{"formula": "monoclinic SrCuBiS3", "sg": "P21/m", "case": "(010) surface, d_slab = 7.9 Å", "xc": "vdW-DF2", "remark": "doubtful: it includes the strain energy of another functional's geometry", "surface energy [J/m2]": 0.55}
{"formula": "Hf4GaAsN2", "sg": "P-6m2", "case": "neutral Ga-on-Hf antisite (site 2 of 2), 32-atom cell", "xc": "PBEsol", "density of states within about 0.4 eV of the Fermi level [states/eV per atom]": 0.334}
{"formula": "AuSnAs", "sg": "C2", "case": "(100) surface, 6.7 Å film", "xc": "r²SCAN", "surface energy [J/m2]": 0.44}
{"formula": "orthorhombic RuSb", "sg": "Pnma", "case": "(010) surface, d_slab = 7.6 Å", "xc": "PBEsol", "mean distance to the nearest neighbour [Å]": 2.575, "distance between the film's outermost nuclei [Å]": 5.914, "shortest distance between two atoms [Å]": 2.559}
{"formula": "tetragonal Zr2CoAl8", "sg": "P4/mmm", "case": "neutral Al-site vacancy (VAl) (site 3 of 3), 33-atom simulation cell, with respect to the elemental phases", "xc": "MACE-MPA-0 (machine-learned potential)", "formation energy [eV]": 1.93}
{"formula": "rhombohedral Ba2Au6ZnGa", "sg": "R-3m", "xc": "PBEsol", "volume [Å³/atom]": 23.6}
{"formula": "monoclinic BaNpP2O8", "sg": "C2/c", "xc": "HSE06", "calculated widest gap near the Fermi level [eV]": 3.825, "calculated gap between filled and empty levels [eV]": 3.825, "largest spin moment on one atom [μB]": 3.008}
{"formula": "cubic TiFeCuAl", "sg": "F-43m", "case": "(110) surface, d_slab = 12.4 Å", "xc": "r²SCAN", "work function [eV]": 4.39}
{"formula": "TiRh3", "sg": "Pm-3m", "case": "Cu substituting for Rh, 16.7% Cu", "xc": "r²SCAN", "density of states within about 0.4 eV of the Fermi level [states/eV per atom]": 0.793}
{"formula": "tetragonal CaRh2Al2", "sg": "P4/nmm", "case": "(100) surface, d_slab = 4.3 Å", "xc": "LDA", "calculated band gap [eV]": 0.00}
{"formula": "tetragonal U2N2Te", "sg": "I4/mmm", "xc": "mBEEF", "net magnetic moment [μB/atom]": 0.80}
{"formula": "monoclinic Zn6S5Te", "sg": "C2", "case": "(100) surface, d_slab = 17.4 Å", "xc": "LDA", "calculated band gap [eV]": 1.61}